Task: estimate the HSE06 result for near-interfacial arsenic vacancy in the HfO₂/GaAs(110) system (depth 0.9 Å into GaAs from interface 1 (top GaAs(110)/HfO₂ interface), bonded to 3 Ga and 1 Hf) (remark: one site in one model; this method missed its lab check).
Answer: A_iso(69Ga) of the atom with the highest spin population, q = +2 1458.5 MHz